When chalcopyrite CuBSe2 (I-42d) is calculated with HSE, the calculated band gap is 2.42 eV.
We ran MVS on rhombohedral ordered Cd0.6Mg0.4S (R3m) and found that its calculated band gap is 2.59 eV.
When MgMn2Se2Te (Imm2) is calculated with GGA-PBEsol (remark: not the ground state), the largest spin moment on one atom is 4.341 μB.
When trigonal Cu2Eu3Mg2P4 (P-3m1) is calculated with r²SCAN, the density of states within about 0.4 eV of the Fermi level is 1.614 states/eV per atom, the spin polarisation near the Fermi level is 98.57 %, the shear modulus (Hill average) is 50.08 GPa, the Young's modulus (Hill average) is 120.8 GPa, the elastic constant C11 is 145.7 GPa and the elastic constant C12 is 38.68 GPa.
When orthorhombic S2SeSr4Te (Cmmm) is calculated with HSE, the highest zone-centre vibration of the computed cell is 198.8 cm⁻¹ and the energy of mixing from Sr4SeTe3 and Sr4SeS3 in the Cmmm structure is 49.05 meV/atom.
We ran PET-OMAD-S (machine-learned potential) on tetragonal AgNTi2Zr (P4/mmm) (+1% uniaxial strain along [110]) and found that its lowest optical phonon at the zone centre (negative if imaginary) is 121.7 cm⁻¹.
We ran GGA-PBEsol on orthorhombic IrTi (Cmmm) (-0.75% biaxial strain in the (001) plane) and found that its density of states within about 0.2 eV of the Fermi level is 0.767 states/eV per atom, its mean Fermi velocity is 3.778 10⁵ m/s, its energy relative to the unstrained cell is 2.359 meV/atom and its mean in-plane stress, positive in tension is -3.477 GPa.
We ran PET-OMat-S (machine-learned potential) on hexagonal BaIn2P2 (P63/mmc) (remark: without LO-TO splitting) and found that its highest zone-center phonon frequency is 265 cm⁻¹.
When tetragonal ordered SrSe0.8Te0.2 (I4/m) is calculated with BEEF-vdW, the hole mass (harmonic mean over directions) is 0.454 m_e.
We ran HISS on monoclinic Al4CdO8Zn (C2/m) and found that its shear modulus (Hill average) is 107.5 GPa, its Young's modulus (Hill average) is 277.3 GPa, its highest zone-centre vibration of the computed cell is 773.1 cm⁻¹, its Poisson's ratio (Hill average) is 0.290, its longitudinal speed of sound in a polycrystal is 8.551 km/s and its transverse speed of sound in a polycrystal is 4.649 km/s.
We ran r²SCAN on monoclinic Al2Mo3Nb2Ta (C2) (remark: doubtful) and found that its resistivity at 300 K is 116.7 μΩ cm.
We ran HSE on orthorhombic Ag4GaInZn2 (Cmmm) (+0.75% uniaxial strain along [001]) and found that its lowest optical phonon at the zone centre (negative if imaginary) is 37.10 cm⁻¹.
We ran LAK on orthorhombic IrRhRuTa (Pmmm) and found that its density of states within about 0.2 eV of the Fermi level is 0.683 states/eV per atom and its mean Fermi velocity is 4.847 10⁵ m/s.
When hexagonal AlGaLa (P63/mmc) is calculated with optPBE-vdW, the formation energy is -0.63 eV per atom.
We ran DFT-LDA on rhombohedral Ga5In2N7 (R3m) and found that its hole mass (harmonic mean over directions) is 0.366 m_e.
When SnSi4C5 (I-4m2) is calculated with GGA-PBEsol, the mean electron effective mass is 0.29 electron masses.